DFT results

GGA-PBEsol gives 2H-silicon a longitudinal wave velocity of the polycrystalline aggregate of 8.668 km s⁻¹, a polycrystalline transverse sound velocity of 5.108 km s⁻¹ and a Debye temperature derived from elastic moduli of 620.3 K. Experiment gives Si (Fd-3m) a longitudinal speed of sound of 8.43 km/s (approximate, anisotropic) and a transverse speed of sound of 5.84 km/s (approximate, anisotropic). Experiment gives Si (phase not stated) a Debye temperature of 645 K (listed as high-temperature value). r²SCAN predicts that YGa2N3 (space group P-3m1) has a mean atomic volume of 11.1 Å³ per atom. GGA-PBE predicts that alpha-Ti (space group P63/mmc) (-0.5% biaxial strain in the (0001) plane) has an average DOS within approximately ±0.2 eV of the Fermi level of 1.090 states/eV per atom, an average Fermi velocity of 2.713 10⁵ m/s, a ΔE vs. the undeformed cell of 0.805 meV atom⁻¹ and a direction-averaged in-plane stress σ_ip (positive for tension) of -0.972 GPa. mBJ gives Mg₂TiSiO₆ (space group R3) (remark: doubtful) a CBM effective mass of 3.57 m0. rev-vdW-DF2 predicts that Ni₂OSI₂ (space group Pmm2) (shear strain of +3.6% between the [010] and [001] directions) has an average DOS within approximately ±0.2 eV of the Fermi level of 0.552 states/eV per atom, a ΔE vs. the undeformed cell of 0.308 meV atom⁻¹ and a shear stress of 0.122 GPa. GGA-PBE predicts that AlGaNAs (space group Pm) has a density ρ of 4.498 g/cm³, a nearest-neighbor distance averaged over all atoms of 2.083 Å, a cell length a of 6.598 Å, a length of lattice vector b of 3.587 Å, a unit cell dimension c of 11.79 Å and a β (conventional cell) of 100.9 degrees. PBEsol+D3(BJ) predicts that AlBP₂ (space group P4̄m2) has a mean atomic volume of 15.3 Å³ per atom. GGA-PBEsol gives Au₉InSn₂ (space group P2) (+1.2% (001) biaxial strain) a mean atomic volume of 18.4 Å³ per atom.